First-principles data

## hydroxylated monoclinic HfO2(-111), with 2.3 terminal OH and 2.3 bridging OH per nm², Hf atom (in C9H17HfN2; bonded to 2 N and 5 C, and to 2 O of the surface) of the adsorbed product of the step O-H* + HfCp(NMe2)3 → O-Hf(C5H5)(NMe2)2* + HNMe2, coverage 0.76 per nm²
r2SCAN on r2SCAN+rVV10 geometries results
remark: the product may have lower forms
Q$_{Bader}$ of Hf (ground state): 2.37 e
net Bader charge of the core-ionized hafnium atom, core-hole charge included: 2.34 e
increase in the adsorbate's Bader electron population with the core hole (an overestimate of the charge transfer): 0.36